At the HSE06 level, AgSn (#87) shows a calculated energy gap of 0.00 eV. According to r²SCAN, Ca3N2 (#167) has a calculated energy gap of 1.22 eV. As measured, Ca3N2 (α, anti-bixbyite, Ia-3) has a band gap of 1.55 eV.